* ceria (ceric oxide) (space group Fm-3m, #225), copper interstitial (Cu_i): G0W0@r2SCAN + r2SCAN relaxation energies (remark: a lower state may be missing; less sure for a partly filled d or f shell; r2SCAN misplaces the host's 4f levels; the host's gap may be too narrow; not converged with the cell's size; not checked against measurements) (2+/3+) thermodynamic transition level above the valence band edge 0.59 eV, (+/2+) thermodynamic transition level above the valence band edge 1.36 eV
* gas-phase ion-pair formation e⁻ + nOctSH → CH3CH2CH2CH2CH2CH2CH2CH2⁺ (rearranged) + SH⁻ + e⁻, parent molecule: 1-octanethiol: B2GP-PLYP-D3(BJ)//ωB97X-D3(BJ) (remark: not checked against measurements) thermochemical threshold at 0 K 7.68 eV